DFT (r2SCAN) predicts that an As–H defect pair ($\mathrm{As_{N}}$–$\mathrm{H_{i}}$) in α-GaN (charge +1, atom: Ga with 2 N at 1.85 Å, 1 H at 1.89 Å and 1 As at 2.27 Å, 1.9 Å from the defect) has a net Bader charge on Ga in the ground state of 1.33 e and a change in Ga Bader charge relative to the perfect crystal of -0.28 e.